Simulation summary

Task: estimate the PET-OMat-S+D3(BJ) (machine-learned potential) result for Ba2ZrSnO6 (P4/mmm) (-0.5% biaxial strain in the (001) plane).
Answer: volume per atom 14.6 Å³ per atom

Task: estimate the PBEsol result for La3Sc3Hg2C2 (P-4m2) (on the lattice of La3Sc3Tl2C2).
Answer: theoretical band gap 0.00 eV

Q: What does PBEsol give for Sn3SSe5 (P3m1) (remark: doubtful: it includes the strain energy of another functional's geometry)?
A: The ΔH_f is -0.36 eV per atom.

Task: estimate the PBE result for AgAuTe (Cmcm).
Answer: ΔH_f -0.01 eV per atom

Q: What does r2SCAN give for ordered Hf0.5Zr0.5O2 (Pc)?
A: The a is 5.069 Å, the b is 5.043 Å, the c-axis lattice parameter is 5.253 Å, the D_calc is 8.254 g/cm³, the average nearest-neighbor distance is 2.061 Å and the angle β between the conventional lattice vectors a and c is 90.20 deg.

Q: What does r2SCAN give for CsCl-type CoFe (+3% uniaxial strain along [111], other dimensions held)?
A: The DOS near E_F (about ±0.2 eV) is 0.358 states/eV per atom, the average v_F is 6.247 10⁵ m/s, the near-E_F spin polarization is -28.39 % and the largest atomic spin magnetic moment is 3.028 μ_B.
Experimentally, unstrained CoFe (Pm-3m) has an ordered moment of 2.9 μB (for Fe).

Task: estimate the HSE06 result for LuScSi2O7 (C2) (-2.25% uniaxial strain along [100]).
Answer: theoretical band gap 6.66 eV

Q: What does PBEsol give for Cs2AuF4 (I4/mmm) (+2.4% biaxial strain in the (001) plane, other dimensions held)?
A: The average nearest-neighbor distance is 2.413 Å, the minimum first-shell distance around Au is 2.046 Å and the longest center-to-vertex distance in the Au coordination polyhedron is 2.399 Å.

Q: What does PBEsol give for TiSnSe4 (Imma)?
A: The theoretical band gap is 0.00 eV.

Task: estimate the PBE0 result for ordered ZnS0.5Se0.5 (P3m1).
Answer: theoretical smallest direct gap 3.534 eV

Task: estimate the PET-MAD-S 1.6 (machine-learned potential) result for AuAlAsI (R3m) (+1.6% biaxial strain in the (0001) plane).
Answer: strain energy 4.214 meV per atom and average of the two in-plane principal stresses (tension taken as positive) 1.492 GPa

Task: estimate the PBE result for TiNiZn2 (P4/mmm).
Answer: theoretical band gap 0.00 eV